Calculated properties

## MgLaGa$_2$Al (1 0 0) surface in I$\bar{4}$m2, film thickness 10.8 Å
LDA results
remark: doubtful: it includes the strain energy of another functional's geometry
surface energy per unit area: 1.20 J m⁻²